First-principles data

C2H5(ads) → C2H4(ads) + H(ads) on the Rh(111) surface; optB88-vdW//rev-vdW-DF2 (remark: the same calculation in rev-vdW-DF2 missed its lab check); intrinsic activation energy of the surface step, from the adsorbed reactant: 0.48 eV
the reaction PH3* → PH2* + H* on Ni/Si-terminated NiSi(111); rev-vdW-DF2 (remark: this method missed its lab check); intrinsic activation energy of the surface step, from the adsorbed reactant: 0.34 eV; energy of the activated complex relative to the reactant in the gas phase: -0.48 eV
Ru(0001) + adatom, reaction Ru(CO)4* + CO(g) → Ru(CO)5* at the added Ru atom (originally bonded to 3 Ru), 1.57 nm² slab cell; r2SCAN+rVV10 (remark: not checked against measurements; a state may be metastable; its electronic state is in doubt); reaction energy of ligand uptake: -1.03 eV
α-Al2O3 in R-3c, Ru on Al's site; HSE06 (remark: less sure for a partly filled d or f shell; an unsure finite-size correction; the host's gap may be too narrow); (−1/−5) CTL above the VBM: 7.76 eV; (−1/−5) CTL below the CBM: 0.35 eV
a-InGaZnO4 model prepared by cooling at 270 K/ps, O atom (bonded to 1 In, 1 Ga and 1 Zn; 3.34 Å from the defect) at interstitial H (charge +1; as a hydroxyl; nearest metals In at 2.4 Å, In at 2.6 Å, Zn at 2.8 Å, Zn at 2.8 Å and Ga at 2.8 Å); r2SCAN (remark: not checked against measurements; a learned potential made the glass; without the cell's charged background, about 0.2 eV higher per unit of positive charge; with the core hole its sign may differ); initial-state oxygen 1s core-electron binding energy minus its mean value in the film without defects: -0.21 eV; initial-state O 1s core-level binding energy shift relative to the same atom in the defect-free structure: 0.27 eV
gaseous [Ag(NMe2)]2; PBE0-D3(BJ); total dipole moment: 0.01 D; E_HOMO: -5.37 eV; calculated E_LUMO − E_HOMO: 3.66 eV; zero-point vibrational energy: 427.0 kJ mol⁻¹; S⦵(298 K): 457 J/(mol K); harmonic wavenumber of the most intense infrared absorption: 2940 1/cm
ScAl7N8 in Cm, Co on Al's site, an ordered alloy, on the 2a site with 4 N neighbours at a mean 1.91 Å, in the growth that favours it most, with chemical potentials relative to the elements of 0 eV for Co and -2.23 eV for Al; r2SCAN with HSE06 band edges (remark: the host itself is unstable; the chemical potentials are unsure; not checked against measurements); formation energy in the +2 charge state with the Fermi level at the valence band maximum: 0.42 eV; formation energy in the +1 charge state with the Fermi level at the valence band maximum: 0.96 eV; formation energy in the 0 charge state with the Fermi level at the valence band maximum: 2.16 eV; formation energy in the -1 charge state with the Fermi level at the valence band maximum: 4.66 eV; formation energy in the -2 charge state with the Fermi level at the valence band maximum: 9.45 eV; energy of defect formation with the Fermi level at the gap centre: 1.98 eV
polycrystalline RuAl (CsCl structure) interconnect line with a 1 nm insulating liner, trench twice as deep as wide, 295 K, diffuse walls, grain length a third of the conductor's width; LAK + a Boltzmann-Landauer line model (remark: not checked against measurements; some of the line model's inputs missed their lab checks; the grain boundaries' resistance may not be converged; a grain boundary is taken without spin, though a magnetic state lies lower; another form of a grain boundary would change it); resistance per unit length for a 12 nm wide trench: 2600 Ω/μm